Calculated properties

* wurtzite GaN (P63mc), Ca on Ga's site next to interstitial F, charge -1, C1 symmetry, local vibrational mode: the 5th highest of 9, mostly of atoms other than the defect's F, in a phonon gap: DFT (r2SCAN) mode kinetic energy fraction on N at 2.36 Å from the defect's F 0.59, kinetic energy distribution (KED) fraction for one calcium atom 2.18 Å from the defect's fluorine 0.13, fraction of the mode's kinetic energy localized on the defect's F atom 0.09, kinetic energy distribution (KED) fraction for one gallium atom 2.11 Å from the defect's fluorine 0.03
* InP, P-Sn pair (P_In–Sn_In), charge +1, Cs symmetry, local vibrational mode: the 4th highest of 11, mostly of atoms other than the defect's P, in a phonon gap: DFT (r2SCAN) maximum single-atom fractional contribution to the kinetic energy of the mode among the 3 phosphorus atoms 2.26 Å from the defect's phosphorus atom 0.37, mode kinetic energy fraction on the 2nd largest contributor of the 3 P neighbors 2.26 Å from the defect's P 0.10, KE_atom/KE_mode for P at 2.26 Å from the defect P (rank 3 of 3 such atoms, largest share first) 0.08, kinetic energy distribution (KED) fraction for one phosphorus atom in the vicinity of the defect 0.06
* 4H-SiC (P63mc), C on Si's site next to Mg on Si's site, 4H polytype, charge +1, Cs symmetry, local vibrational mode: the 2nd highest of 4: DFT (r2SCAN) (remark: the ground state's spin is unsure; may lie within the host's longitudinal optical band) fraction of the mode's kinetic energy localized on the defect's C atom 0.47, modal kinetic energy fraction (one C at 1.43 Å from the defect C) 0.14, fractional contribution to the mode's kinetic energy from one C neighbor 1.56 Å from the defect C (top contributor of 2 such neighbors) 0.11, fractional contribution to the mode kinetic energy from the lesser contributor of 2 carbon atoms 1.56 Å from the defect's carbon 0.10, angle between the c axis and the displacement of the defect C atom 90 degrees